r2SCAN molecular dynamics predicts that one impact of a neutral 25 eV He atom on clean W(100) surface (θ = 0° from the surface normal, impact parameter b = 1.18 Å (W, top layer) and 1.37 Å (W, depth 1.5 Å), T_slab = 0 K, depth = 0 at the topmost host atom, negative above) (remark: one trajectory, not a mean) has a projectile depth at 12.3 fs of 0.51 Å, a projectile depth at 14.5 fs of 1.04 Å, a projectile depth at 24.7 fs of 1.54 Å, a projectile depth at 31.7 fs of 0.36 Å, a projectile depth at 33.1 fs of 0.28 Å and a projectile depth at 45.1 fs of -1.37 Å.
r2SCAN molecular dynamics predicts that one impact of a neutral 6.8 eV Xe atom on clean Pt(111) surface (θ_i = 30° from the normal, impact parameters b_1 = 1.91 Å and b_2 = 0.58 Å (both top-layer Pt), T_s = 0 K, depth = 0 at the topmost host atom, negative above) (remark: one trajectory, not a mean) has a projectile depth at 1.3 fs of -4.36 Å, a projectile depth at 24 fs of -3.74 Å, a projectile depth at 44.4 fs of -3.17 Å, a projectile depth at 64.9 fs of -2.61 Å, a projectile depth at 86.6 fs of -2.07 Å and a projectile depth at 119.7 fs of -1.66 Å.
r2SCAN molecular dynamics predicts that one impact of a neutral 25 eV Ar atom on chlorinated monoclinic HfO2(-111), with 2.3 terminal Cl and 6.9 bridging Cl per nm² (incident along the normal, aimed at a point 0.1 Å from the highest atom, which is Cl, on a line that passes 0.07 Å from Cl 2.1 Å above the top and 0.70 Å from Hf 0.2 Å below the top, slab at 0 K, depths below the host's highest atom, negative above it) (remark: one trajectory, not a mean) has a projectile depth at 78.6 fs of -3.62 Å, a projectile depth at 115.4 fs of -4.01 Å, a projectile depth at 154.4 fs of -4.42 Å and a projectile depth at 193.4 fs of -4.83 Å.
r2SCAN molecular dynamics gives one impact of a neutral 25 eV Ar atom on F-terminated Si(100)-(2×1) (one F per dimer atom) (incident along the normal, aimed at a point 0.1 Å from the highest atom, which is F, on a line that passes 0.11 Å from F 1.5 Å above the top and 0.60 Å from Si at the top, slab at 0 K, depths below the host's highest atom, negative above it) (remark: one trajectory, not a mean) a projectile depth at 1.2 fs of -4.74 Å, a projectile depth at 7.1 fs of -4.09 Å, a projectile depth at 13.1 fs of -3.44 Å, a projectile depth at 19.9 fs of -2.81 Å, a projectile depth at 21.6 fs of -2.70 Å and a projectile depth at 47 fs of -2.23 Å.